Crystal	Symmetry	Method	Remark	Mixing energy relative to Cs<sub>2</sub>TlCl<sub>5</sub> and Rb<sub>2</sub>TlCl<sub>5</sub> in the I4mm structure [meV/atom]
Cs<sub>3</sub>RbTl<sub>2</sub>Cl<sub>10</sub>	Pmm2	GGA-PBEsol	doubtful: the cell and its end members may not have kept one structure	0.514